Calculated properties

Q: What does r2SCAN give for a Ge-on-Ga substitution (site 1 of 2) in Fe2GaAl in Pm-3m, #221 (site fraction 1/8)?
A: The lattice parameter a is 5.866 Å and the ΔV_atom/V_atom is -0.224 %.

Task: estimate the r2SCAN result for an As-on-S substitution (site 1 of 2) in Cu2CdSiS3Se in Cm, #8 (site fraction 1/12).
Answer: substitution energy 1.78 eV

Q: What does r2SCAN give for the (100) surface of CrNi4 in I4/m (8.3 Å film) (remark: doubtful)?
A: The surface energy γ is 3.16 J m⁻².

Q: What does PBEsol give for a Sb-on-Cu substitution in chalcopyrite copper indium telluride (site fraction 1/8) (remark: doubtful)?
A: The total spin magnetic moment of the cell is 0.368 μB and the highest spin magnetic moment among all atomic sites is 0.038 μB.

Task: estimate the B3PW91 result for CuAg3Zn2Si2Te8 in C2, #5.
Answer: calculated E_g 1.28 eV

Task: estimate the r2SCAN-L result for TiVCrMn in F-43m (remark: doubtful: it includes the strain energy of another functional's geometry).
Answer: E_f -0.09 eV/atom

Q: What does HSE06 give for Ba2Bi2O2Te3(010) surface in C2/m, #12 (4.3 Å thick film)?
A: The E_vac − E_CBM is 2.70 eV.

Task: estimate the PBEsol result for CoNi3(10-10) surface in R-3m, #166 (4.2 Å thick film).
Answer: total magnetic moment per atom 0.97 μ_B/atom